[r²SCAN] cadmium sulphate (CdSO4) (Cmcm, orthorhombic): electron-phonon contribution to the band gap temperature coefficient at 300 K (fixed lattice) = -1.00 meV/K, band gap ZPR at fixed lattice parameters = -487 meV, constant-volume vibrational band-gap renormalisation at 300 K = -686 meV
[r²SCAN] ordered BaZr0.5Ti0.5O3 (Fm-3m, cubic): thermal expansion contribution to the band gap temperature coefficient at 300 K = -0.09 meV/K, ΔEg from zero-point lattice expansion = -20 meV, thermal expansion (TE) correction to the static-lattice bandgap at 300 K = -38 meV
[r²SCAN] tetragonal BaO2 (I4/mmm): thermal expansion contribution to the band gap temperature coefficient at 300 K = -0.11 meV/K, ΔEg from zero-point lattice expansion = -9 meV, thermal expansion (TE) correction to the static-lattice bandgap at 300 K = -31 meV
[r²SCAN] chalcopyrite silver aluminium selenide (I-42d, tetragonal): electron-phonon contribution to the band gap temperature coefficient at 300 K (fixed lattice) = -0.26 meV/K, band gap ZPR at fixed lattice parameters = -73 meV, constant-volume vibrational band-gap renormalisation at 300 K = -117 meV